First-principles data

compound & theory & remark & interfacial work of separation [J/m2] \\
\hline
Pmmn Cu3Sn(100) on C2/c SnNb2O6(100) & r²SCAN+rVV10 & this method failed a lab check: work of separation & 0.76 \\